{"formula": "cubic Y2O3", "sg": "Ia-3", "case": "F on O's site, charge 0, spin 1/2, about C1 symmetry, nucleus: Y with 6 O at 2.24 to 2.37 Å, 3.72 Å from the atom with the most spin", "xc": "HSE06", "remark": "hardly checked against measurements for such a metal; this charge is never the stable one; the orbital term is left out, and may be large; the isotropic part lacks core polarization", "isotropic part of the ⁸⁹Y hyperfine tensor [MHz]": -21.1, "anisotropic ⁸⁹Y hyperfine parameter b (A∥ = a + 2b) [MHz]": -2.69}